First-principles data

BiSr3Br3 (Pm-3m) | r2SCAN+rVV10 | energy of formation: -1.95 eV/atom
InPb6Te8 (R-3) | r2SCAN+rVV10 | energy of formation: -0.29 eV/atom
Ru2Pd14CTe16 (Amm2), spin-unpolarized | DFT-r2SCAN | energy of formation: -0.23 eV/atom
GaCuGeTe4 (I-4) | r2SCAN+rVV10 | energy of formation: -0.21 eV/atom